Ba3TaTi2O9 in P2/m, Fe substituting for Ti, 1 in 4 / DFT (PBEsol) (remark: doubtful) / electronic density of states near the Fermi level (within about 0.4 eV): 0.118 states/eV per atom / spin polarization ratio near the Fermi energy: -91.45 % / total spin moment per cell: 4 Bohr magnetons / maximum local spin moment: 3.496 Bohr magnetons
MoSeTe in P21/m / PBE+D3(BJ) / electronic density of states near the Fermi level (within about 0.4 eV): 0.357 states/eV per atom
Nb2SC MAX phase in P63/mmc, B_C defect, 1/8 substitution / DFT (PBE) / electronic density of states near the Fermi level (within about 0.4 eV): 0.417 states/eV per atom
C15 ZrMo2 / r2SCAN meta-GGA / electronic density of states near the Fermi level (within about 0.4 eV): 0.574 states/eV per atom
Zr2As3Se in P4mm, H_i⁰ defect, 24-atom supercell / SCAN / electronic density of states near the Fermi level (within about 0.4 eV): 0.220 states/eV per atom
TiTaNbC3 in Cm, under +0.75% of biaxial strain in the (10-10) plane / DFT-LDA / electronic density of states near the Fermi level (within about 0.4 eV): 0.320 states/eV per atom
Zr2NbC3 in Immm / LAK / electronic density of states near the Fermi level (within about 0.4 eV): 0.235 states/eV per atom
γ-brass Au5Cd8 / r2SCAN+D3(BJ) (remark: doubtful) / electronic density of states near the Fermi level (within about 0.4 eV): 0.201 states/eV per atom
K in Im-3m / DFT-LDA / electronic density of states near the Fermi level (within about 0.4 eV): 0.795 states/eV per atom
GeSSe in P-3m1, In_Ge defect (next to 6 Se), 4.17% In-doped / PBE+D3(BJ) / electronic density of states near the Fermi level (within about 0.4 eV): 0.237 states/eV per atom
Sn3Ge5 in P-43m / r2SCAN+rVV10 / electronic density of states near the Fermi level (within about 0.4 eV): 0.045 states/eV per atom / mixing energy relative to Ge and Sn in the Fd-3m structure: 43.64 meV atom⁻¹
Ti2CN in R-3m, O_i⁰ defect, 28-atom supercell / DFT (PBEsol) / electronic density of states near the Fermi level (within about 0.4 eV): 0.298 states/eV per atom